a-In-Zn-O (cation ratio In:Zn = 5:1), In atom (bonded to 5 O; 3.76 Å from the defect) at an O vacancy (charge 0; the missing O was bonded to 3 In; nearest metals In at 1.7 Å, In at 1.8 Å, In at 2.1 Å, In at 3.5 Å and In at 3.8 Å)
functional: r²SCAN
remark: such values missed their lab check, which had only other elements; a learned potential made the glass; it may ionize in a larger cell; the sign means little, as η is near 1
quadrupole coupling C_Q of ¹¹⁵In: -77 MHz
field-gradient asymmetry η: 0.95

amorphous In-Ga oxide (In:Ga = 3:1), In atom (bonded to 6 O; 3.74 Å from the defect) at interstitial H (charge +1; as a hydroxyl; nearest metals Ga at 2.4 Å, In at 2.6 Å, In at 2.7 Å, In at 3.4 Å and In at 3.6 Å)
functional: HSE06 on r2SCAN geometries
remark: such values missed their lab check, which had only other elements; a learned potential made the glass
quadrupole coupling C_Q of ¹¹⁵In: -234 MHz